Computed values

Within ωB97M-V//ωB97X-D3(BJ), the gas-phase dissociation Ni(OH)(hfac)⁺ → Ni(OH) + hfac⁺ (rearranged) (hfac: hexafluoroacetylacetonato) (remark: not checked against measurements; a ground state's spin is unsure; spin-contaminated) is found to have a ΔE of dissociation at 0 K of 4.59 eV.
Within r²SCAN, the Ru-O pair (Ru on Co's site and interstitial O) in cubic Co (space group #225) (cell with 108 lattice sites, defect–defect distance 2.03 Å, 4 bridging host atoms, O 5-fold coordinated to Co) (remark: not checked against measurements; r2SCAN overstates cobalt's moment) is found to have a binding energy Eb (positive values indicate an attractive interaction) of -0.274 eV.
Within r²SCAN, an In atom (bonded to 6 O at 2.13 to 2.32 Å) in amorphous InZnO_x (In/Zn = 1/2) (melt-quench model no. 7, without defects) (remark: such values missed their lab check, which had only other elements; a learned potential made the glass) is found to have a quadrupole coupling constant C_Q of ¹¹⁵In of -155 MHz and an EFG tensor asymmetry of 0.37.
an AB-type thermal ALD process for Ru on Ru(10-11) (A = Ru(acac)2(CO)2, B = O3) (doses: 10 Pa for 2 s then 100 Pa for 10 s, with 5 s purges, acac: acetylacetonate) was studied in a mean-field microkinetic model on r2SCAN+rVV10//rev-vdW-DF2 (worse than guessing on published processes) (remark: this model missed its lab check; the precursor already loosens a ligand as it lands; the model has no sink for the precursor's carbon, so any that stays limits growth; saturation is unsure, as dense layers rebuild the surface; no growth of Ru, with solid RuO2 favoured; that may be false, as this functional puts deposition too far uphill), where its net number of Ru atoms deposited per unit area per cycle at 100 °C equals 0.00 atoms/nm².